At the HSE06 ΔSCF on r2SCAN+rVV10 geometries level, a C atom (in CH4Si; bonded to 3 H and Si) of the adsorbed product of the step O-H* + O-SiH2Me* → (O)2SiHMe* + H2 (earlier: SiH3Me binds at O-H and loses H as H2) on SiO₂ (amorphous, 4.1 surface OH per nm²) (coverage 0.69 × 10¹⁴ cm⁻²) (remark: its lab check passed, but had no case like this; one small patch, and a learned potential made the glass; the surface is metastable, as it has a lower form; the product may have lower forms) shows a core-level C 1s binding energy (from the vacuum level of the adsorbate-free surface, calibrated to one measured line) of 290.37 eV.
At the r2SCAN ΔSCF on r2SCAN+rVV10 geometries level, a surface C atom (bonded to C and 2 Si; 0.5 Å above the adsorbate-free surface's top heavy atom) beside adsorbed atomic O on bare 4H-polytype SiC(112̄0) (coverage 0.93 × 10¹⁴ cm⁻²) (remark: a bond of the surface opens) shows a core-level C 1s binding energy (from the vacuum level of the adsorbate-free surface, calibrated to one measured line) of 288.04 eV, a core-level C 1s binding-energy shift (relative to the substrate's own line) of 0.23 eV, an initial-state part of the C 1s shift (relative to the substrate's own line) of 0.79 eV and a final-state (screening) part of the C 1s shift (relative to the substrate's own line) of -0.56 eV.
According to PBEsol ΔSCF on r2SCAN+rVV10 geometries, a C atom (in a molecule with no bond to the surface; bonded to H, 2 C and Ru; one of 8 alike) of intact adsorbed Ru(EtCp)2 on a-Si₃N₄ surface at coverages of 4.3 nm⁻² for NH₂ and 4.3 nm⁻² for NH (coverage 0.86 × 10¹⁴ cm⁻²) (remark: its lab check passed, but had no case like this; one small patch, and a learned potential made the glass; the surface is metastable, as it has a lower form) has a core-level C 1s binding energy (from the vacuum level of the adsorbate-free surface, calibrated to one measured line) of 289.01 eV.
At the PBEsol ΔSCF on r2SCAN+rVV10 geometries level, a C atom (bonded to H and 2 C, and to 3 Mo of the surface) of intact adsorbed MgCp2 on clean Mo(110) (coverage 0.89 × 10¹⁴ cm⁻²) (remark: its lab check passed, but had no case like this; partly dissociated, with a bond stretched by over 18%) shows a core-level C 1s binding energy (from the Fermi level, calibrated to one measured line) of 285.08 eV.
According to r2SCAN ΔSCF on r2SCAN+rVV10 geometries, a C atom (in C7H18NSi, which has no bond to the surface; bonded to 2 H, N and C; one of 2 alike) of reacted trimethyl(pyrrolidino)silane (turned into C7H18NSi (with H from the slab, with no bond to the surface)) on hydroxylated (001) surface of anatase TiO₂ with 4.7 terminal OH groups per nm² (coverage 0.78 × 10¹⁴ cm⁻²) (remark: its lab check passed, but had no case like this; the real surface's full reconstruction is left out; other products may be lower) has a core-level C 1s binding energy (from the vacuum level of the adsorbate-free surface, calibrated to one measured line) of 291.98 eV.
At the PBEsol ΔSCF on r2SCAN+rVV10 geometries level, a C atom (bonded to 2 H and 2 C; one of 2 alike) of intact adsorbed trimethyl(pyrrolidino)silane on bare Cu(111) (coverage 0.67 per nm²) (remark: its lab check passed, but had no case like this) shows a core-level C 1s binding energy (from the Fermi level, calibrated to one measured line) of 284.68 eV.
At the RPBE ΔSCF on r2SCAN+rVV10 geometries level, a C atom (bonded to 3 H and C; one of 12 alike) of intact adsorbed Hf(OtBu)4 on Ru(0001)-(2×2) with 0.25 ML of O in hcp sites (coverage 0.57 × 10¹⁴ cm⁻²) (remark: its lab check passed, but had no case like this; a bond of the surface opens) shows a core-level C 1s binding energy (from the Fermi level, calibrated to one measured line) of 284.74 eV.
According to r2SCAN ΔSCF on r2SCAN+rVV10 geometries, a C atom (in C2H6N; bonded to 3 H and N; one of 2 alike) of the adsorbed product of the step Ti(NMe2)4 → Ti(NMe2)3* + NMe2* on W(110) slab with a p(2×1) array of O adatoms in threefold-coordinated hollows (½ monolayer) (coverage 0.88 × 10¹⁴ cm⁻²) (remark: its lab check passed, but had no case like this; the product may have lower forms) has a core-level C 1s binding energy (from the Fermi level, calibrated to one measured line) of 285.24 eV.